DFT results

When MoO<sub>2</sub>F<sub>2</sub> (g) + 3 CH<sub>3</sub>CH(CH<sub>3</sub>)OH (g) = Mo (s) + 3 CH<sub>3</sub>C(CH<sub>3</sub>)O (g) + 2 H<sub>2</sub>O (g) + 2 HF (g) is calculated with ωB97M(2) with measured sublimation enthalpies (remark: the same calculation in ωB97M-V missed its lab check), the reaction enthalpy at 298 K is 1.51 eV.